Computed values

A pair made of substitutional magnesium and substitutional oxygen in cubic diamond (C) (q = +1, S = 3/2, approximate Cs symmetry) was studied in PBEsol on HSE06 geometries (remark: such values missed their lab check; the ground state is unsure; not corrected for spin contamination), where its zero-field splitting D (spin-spin part only) equals -663 MHz and its size of the zero-field splitting E (spin-spin part only) equals 171 MHz.